Within harmonic transition-state theory on optB88-vdW//rev-vdW-DF2, the surface reaction O2(a) → 2 O(a) on ruthenium (10-15) precovered with 1.2 dmbd molecules per square nanometre (1.69 nm² cell, dmbd: 2,3-dimethylbutadiene) (remark: the same calculation in rev-vdW-DF2 missed its lab check on clean surfaces' barriers; an adsorbed state may be short-lived; it may split as it lands) is found to have a base-10 logarithm of the forward reaction rate constant in s⁻¹ at 200 °C of 13.0, a base-10 logarithm of the forward reaction rate constant in s⁻¹ at 300 °C of 13.1 and a base-10 logarithm of the forward reaction rate constant in s⁻¹ at 400 °C of 13.1. Within DFT-r2SCAN, Ti at the Σ3 (112)[1-10] symmetric tilt grain boundary of bcc W (solute concentration at the boundary of 1 atom/0.74 nm²) (remark: this method missed its lab check) is found to have a solute segregation energy to the lowest-energy site from a substitutional site in bulk W (negative if bound) of 0.15 eV. Diffusion of interstitial iron in molybdenum mononitride in Pnma (setting with b shortest and a longest) was studied in DFT-r2SCAN (remark: not checked against measurements; the perfect host can distort, which makes this less sure), where its migration barrier Em (∥ [010]) equals 3.59 eV, its upper-bound activation energy for migration in three dimensions equals 3.61 eV and its formation energy of the highest transition state for Fe migration, referenced to bulk Fe equals 7.95 eV. Within DFT-PBEsol, the band of the Mo-Cl stretch of Cl bonded to Mo (one mode per cell) at the reacting site after the step MoO2Cl2 → MoO2Cl* + Cl* on clean InAs(110) (in-plane cell area of 1.6 nm²) (remark: not checked against measurements; the product may have lower forms) is found to have an infrared band strength per cell for out-of-plane polarisation of 38 km/mol. Within HSE06 ΔSCF on r2SCAN+rVV10 geometries, a C atom (in C13H17O4Zr; bonded to H, 2 C and Zr; C-C 1.49 to 1.53 Å, C-Zr 2.30 Å) of the adsorbed product of the step O-Zr(MeCp)2(OMe)* + O3 → O-Zr(MeCp)(OMe)(MeCpO3)* (earlier: Zr(MeCp)2Me(OMe) binds at O-H and loses Me as CH4) on silanol-terminated SiO2 (α-cristobalite, (101) face) with 4.9 single ≡Si–OH sites per nm² (adsorbed at a surface density of 0.61 × 10¹⁴ per cm²) (remark: not checked against measurements; the product may have lower forms) is found to have a core-level C 1s binding-energy shift (relative to C bonded to H, 2 C and Zr in gaseous Zr(MeCp)2Me(OMe), a mean over 4 such atoms) of -0.08 eV. The band of the symmetric Ge-H stretch of GeH3 bonded to Ge (one mode per cell) at the reacting site after the step Ge2H6(g) → Ge2H5* + H* (at the two atoms of one dimer (bare Si and bare Si)) on (001) face of silicon (2×1 structure, rest of the surface covered with H) (in-plane cell area of 2.4 nm²) was studied in r2SCAN+rVV10 (remark: the product may have lower forms), where its d_avg of the bonds involved in the stretching mode equals 1.529 Å and its bond-parallel Cartesian force constant k∥ between the two bonded atoms equals 15.7 eV/Å². The vacancy–hydrogen complex (V_{Y}–H_{i}) in C-type yttria (charge -1, spin 1/2, on the Y site with 6 O at a mean 2.28 Å, about C1 symmetry, nucleus: O with 3 Y at 2.19 to 2.21 Å and 1 H at 2.34 Å, 3.16 Å from the atom with the most spin) was studied in DFT-HSE06 (remark: this charge is never the stable one), where its ¹⁷O Fermi contact term equals -4.56 MHz, its anisotropic ¹⁷O hyperfine coupling constant b (A∥ = a + 2b) equals -4.41 MHz, its nuclear quadrupole coupling constant of ¹⁷O equals -0.82 MHz, its quadrupolar asymmetry parameter ηQ equals 0.13, its spin-up minus spin-down electron count in the atom's Voronoi cell equals 0.025 electrons and its net s-electron spin within the atom's projector augmented-wave sphere equals 0.001 electrons. The copper–hydrogen complex (Cu_{Ga}–H_{i}) in cubic gallium(III) arsenide (charge -1, C3v symmetry, atom: the defect's H, with 1 As and 1 Cu as neighbours) was studied in DFT-r2SCAN, where its highest local vibrational mode (LVM) frequency with only this atom allowed to move equals 2000 1/cm, its Einstein wavenumber along the intermediate principal axis (all other atoms fixed) equals 387 1/cm and its ν̃_E (softest axis, all other atoms fixed) equals 386 1/cm.